compound & space group & system & method & result \\
\hline
In2Al4N5As & P3m1 & Pb substituting for In (site 2 of 2), 1 in 8 & HSE12 & computed E_gap (HOMO-LUMO) 0.000 eV \\
tetragonal Sc3Pd2 & P4/mmm, #123 & - & HSE & computed energy gap 0.0 eV \\